crystal & symmetry & method & result \\
\hline
Fe4CoPdAu2 intermetallic & I4/mmm, no. 139 & PET-OMat-S (machine-learned potential) & enthalpy of formation 0.09 eV per atom \\
Al4Te2SeS & R3m & DFT-LDA & mean atomic volume 25.9 Å3/atom \\